DFT results

[DFT-r2SCAN] orthorhombic Co3Pt13 (Amm2, orthorhombic): total magnetic moment per atom = 0.73 μ_B/atom
[DFT-r2SCAN] orthorhombic U3Co2Si7 (Cmmm, orthorhombic): total magnetic moment per atom = 0.00 μ_B/atom
[r2SCAN+U] monoclinic LiNiF4 (P21/c, monoclinic): total magnetic moment per atom = 0.17 μ_B/atom
[DFT-r2SCAN] Y5Fe2Au (I4/mcm): total magnetic moment per atom = 0.26 μ_B/atom
[r2SCAN+U] trigonal FeAlIrO6 (P-31c, trigonal): total magnetic moment per atom = 0.22 μ_B/atom
[DFT-r2SCAN] orthorhombic SrCeZn4 (Imm2, orthorhombic): total magnetic moment per atom = 0.22 μ_B/atom
[r2SCAN+U] monoclinic Cs3NpCl6 (C2/m, monoclinic): total magnetic moment per atom = 0.40 μ_B/atom
[DFT-r2SCAN] Mn2AsP (P-6m2): total magnetic moment per atom = 0.00 μ_B/atom
[DFT-r2SCAN] orthorhombic La5RhSn2 (Pbam, orthorhombic): total magnetic moment per atom = 0.00 μ_B/atom
[DFT-r2SCAN] La12Y3In (P4/mmm): total magnetic moment per atom = 0.00 μ_B/atom
[DFT-r2SCAN] monoclinic Hf2CoPd (C2/m, monoclinic): total magnetic moment per atom = 0.00 μ_B/atom
[DFT-r2SCAN] monoclinic CoSc2RhTe2 (Pm, monoclinic): total magnetic moment per atom = 0.00 μ_B/atom
[DFT-r2SCAN] trigonal CaOs2O6 (P-31m, trigonal): total magnetic moment per atom = 0.00 μ_B/atom
[r2SCAN+U] monoclinic Sr6CuRu2O12 (C2/m, monoclinic): total magnetic moment per atom = 0.00 μ_B/atom
[DFT-r2SCAN] PaNiBN (P4/nmm): total magnetic moment per atom = 0.00 μ_B/atom
[r2SCAN+U+rVV10] triclinic Rb3Fe2I8 (P1, triclinic): total magnetic moment per atom = 0.00 μ_B/atom
[DFT-r2SCAN] orthorhombic VCrNiIr (Pmmm, orthorhombic): total magnetic moment per atom = 0.35 μ_B/atom
[r2SCAN+U+rVV10] rhombohedral K3VBr6 (R-3c, rhombohedral): total magnetic moment per atom = 0.00 μ_B/atom
[DFT-r2SCAN] monoclinic Mo2NiPd8 (C2/m, monoclinic): total magnetic moment per atom = 0.00 μ_B/atom
[DFT-r2SCAN] monoclinic Ti3Te3S (P21/m, monoclinic): total magnetic moment per atom = 0.14 μ_B/atom
[DFT-r2SCAN] MnCoSb (Fm-3m): total magnetic moment per atom = 1.22 μ_B/atom; vs expt.: saturation moment per atom = 1.27 μB (Fm-3m superstructure of C1b, stoichiometric bulk sample)
[DFT-r2SCAN] RbCrVS3 (P21/m): total magnetic moment per atom = 0.00 μ_B/atom
[r2SCAN+U] monoclinic NaVO(AsO4) (P21/c, monoclinic): total magnetic moment per atom = 0.00 μ_B/atom
[r2SCAN+rVV10] K3Ce3SnSe8 (R-3m): total magnetic moment per atom = 0.17 μ_B/atom